First-principles data

When the (100) surface plane of Pd₂PtP₄S₂ (space group P2₁/c) is calculated with r2SCAN+rVV10, the surface energy is 0.2 J/m2.
When the (0001) surface of Si13C14P (space group R3) is calculated with r2SCAN, the surface energy is 3.6 J/m2.
When the (021) surface plane of PdGeSe (space group Pca2₁) is calculated with r2SCAN+rVV10 (remark: perhaps lowered by a distortion), the surface energy is 1.0 J/m2.
When the (112) surface plane of ScSi (space group I4₁/amd) is calculated with r2SCAN, the surface energy is 1.2 J/m2.
We ran r2SCAN on the (101̄1) surface plane of PdBi (space group P6₃/mmc) and found that its surface energy is 0.8 J/m2.
When the (201) surface plane of Cu₂Mg₂Hg₃CdGa₂Te₁₀ (space group C2) is calculated with r2SCAN+rVV10, the surface energy is 0.5 J/m2.
When the (101) surface plane of Mg₂Re₄Si₅ (space group Ibam) is calculated with r2SCAN, the surface energy is 1.7 J/m2.
When the (211) surface plane of HoNiC₂ (space group Amm2) (nonmagnetic calculation) is calculated with r2SCAN, the surface energy is 1.8 J/m2.
We ran r2SCAN+rVV10 on the (022̄1) surface plane of BiSnSe₂ (space group R3̄m) (remark: perhaps lowered by a distortion) and found that its surface energy is 0.1 J/m2.
We ran r2SCAN+rVV10 on the (100) surface of Zn(C2H3O2)2·2H2O (space group C2/c) and found that its surface energy is 0.1 J/m2.
We ran r2SCAN+rVV10 on the (20-1) surface of TaAs2 (space group C2/m) and found that its surface energy is 1.4 J/m2.
When the (101) surface of Ir2B (space group P42/mnm) is calculated with r2SCAN (remark: perhaps lowered by a distortion), the surface energy is 1.5 J/m2.